r²SCAN predicts that LuAlO3 (Imma) has an absolute value of eQV_zz/h at the aluminum nucleus of 2.20 MHz and a highest pure quadrupole resonance frequency of aluminum of 0.609 MHz.
r2SCAN+U gives MgV3O13P3 (P21, No. 4) a ρ_calc of 3.31 g/cm3.
r2SCAN+rVV10 gives PtNb2S6 (C2/m, No. 12) an absorption cross section per unit volume of a small sphere in water from 400 to 700 nm of 6.9 μm²/μm³ and an absorption cross section per unit volume of a small sphere in water from 700 to 1350 nm of 4.6 μm²/μm³.
GW (G0W0@HSE06) predicts that GaHg2CuS4 (I-4, No. 82) has a quasi-particle pole strength at the valence band top of 0.74 and a Z_CBM of 0.79.
r²SCAN gives Ba2AuGa3 (Fmmm) a Ga 4p PDOS per atom integrated over occupied states of 2.6 and a band center ε_4p − EF of occupied Ga states of -2.10 eV.
r2SCAN+U predicts that CuFeCr2O7 (P1) has a first-order pressure coefficient of the electronic gap of -18.8 meV/GPa, a calculated ∂Eg/∂(ln V) of 1.76 eV, a calculated volume deformation potential of the minimum direct band gap of -0.11 eV, a d ln μ/d ln V of the magnetic moment μ of 0.01 and a bulk modulus of 93.5 GPa.
r2SCAN+rVV10 predicts that PaBrCl4 (Pnnm, No. 58) has a distance between the nearest protactinium and chlorine atoms of 2.49 angstrom and a distance between the nearest protactinium and bromine atoms of 2.86 angstrom.
r²SCAN gives AlTi3B4 (Pmmm, No. 47) an atomic volume of 10 Å³ per atom.